tetragonal SrIrAuGa2 (space group P4/nmm); r²SCAN; calculated band gap with spin-orbit coupling 0.00 eV
tetragonal ScZrIr2 (space group P4/mmm); r²SCAN; calculated band gap with spin-orbit coupling 0.00 eV